Simulation summary

Within DFT (LDA), Zr4CuSe4S4 (001) in No. 216 (5.2 Å thick film) (remark: doubtful: it includes the strain energy of another functional's geometry) is found to have a surface energy of 0.62 J/m².
Within PET-OMat-S (machine-learned potential), the (010) surface of Li2TlCl3 in Immm (10.2 Å film) is found to have a surface energy of 0.10 J/m².
LaYAg2 (110) in No. 225 (10.4 Å thick film) was studied in SOGGA (remark: doubtful: it includes the strain energy of another functional's geometry), where its surface energy equals 1.00 J/m².
Within DFT-PBEsol, RbScO2 (110) in No. 122 (10.5 Å thick film) is found to have a surface energy of 0.98 J/m².
The (11-20) surface of SnSi8C in R3m (7.5 Å film) was studied in HISS (remark: doubtful: it includes the strain energy of another functional's geometry), where its surface energy equals 1.02 J/m².
Cs2Pd3S4 (110) in No. 69 (5.4 Å thick film) was studied in r²SCAN+rVV10+SOC (remark: doubtful: it includes the strain energy of another functional's geometry), where its surface energy equals 0.81 J/m².
Within DFT-PBEsol, the (001) surface of Ta2Ru in I4/mmm (19.3 Å film) is found to have a surface energy of 3.79 J/m².
Within MACE-MPA-0 (machine-learned potential), Co4NiCu2 (11-20) in No. 160 (6.1 Å thick film) is found to have a surface energy of 2.17 J/m².
Within DFT-r2SCAN, Co2WSi2 (100) in No. 139 (7.0 Å thick film) is found to have a surface energy of 2.46 J/m².
Within DFT-HSE06, Hf2ZrIn3 (010) in No. 65 (19.7 Å thick film) (remark: doubtful: it includes the strain energy of another functional's geometry) is found to have a surface energy of 1.43 J/m².
Within N12, the (010) surface of PbCd2ZnSe4 in Cm (6.4 Å film) (remark: doubtful: it includes the strain energy of another functional's geometry) is found to have a surface energy of 0.12 J/m².
Ta4Pt5Zn (101) in No. 123 (8.3 Å thick film) was studied in r²SCAN+SOC (remark: doubtful: it includes the strain energy of another functional's geometry), where its surface energy equals 2.61 J/m².
The (100) surface of K2CdSiTe4 in I-42m (12.7 Å film) was studied in DFT-r2SCAN, where its surface energy equals 0.21 J/m².
Within DFT-HSE06, RbKNaSb (110) in No. 216 (14.4 Å thick film) is found to have a surface energy of 0.23 J/m².
Ir2RhAl8 (001) in No. 71 (17.1 Å thick film) was studied in SOGGA (remark: doubtful: it includes the strain energy of another functional's geometry), where its surface energy equals 2.01 J/m².
Fe3Ga2 (11-20) in No. 166 (4.0 Å thick film) was studied in DFT-r2SCAN (remark: doubtful: it includes the strain energy of another functional's geometry), where its surface energy equals 1.54 J/m².
Within DFT-PBEsol, Sr3RuC4 (010) in No. 12 (5.6 Å thick film) is found to have a surface energy of 1.15 J/m².
Within DFT-PBEsol, Ag4Cu3Al (11-20) in No. 160 (5.6 Å thick film) is found to have a surface energy of 1.25 J/m².
Within DFT (LDA), TiRh5 (100) in No. 65 (5.7 Å thick film) (remark: doubtful: it includes the strain energy of another functional's geometry) is found to have a surface energy of 3.17 J/m².
Within DFT (LDA), the (110) surface of Pd4AuSn in C2/m (14.2 Å film) (remark: doubtful: it includes the strain energy of another functional's geometry) is found to have a surface energy of 1.93 J/m².
Within DFT-PBEsol, ScPd (010) in No. 63 (9.8 Å thick film) is found to have a surface energy of 1.21 J/m².
The (110) surface of Co4AgAl5 in P4/mmm (4.0 Å film) was studied in DFT (LDA) (remark: doubtful: it includes the strain energy of another functional's geometry), where its surface energy equals 2.32 J/m².
The (100) surface of Rh5Ge2Si in Pbam (13.4 Å film) was studied in DFT-HSE06 (remark: doubtful: it includes the strain energy of another functional's geometry), where its surface energy equals 1.82 J/m².
Within SG4, Zr2IrP (010) in No. 11 (5.7 Å thick film) (remark: doubtful: it includes the strain energy of another functional's geometry) is found to have a surface energy of 2.12 J/m².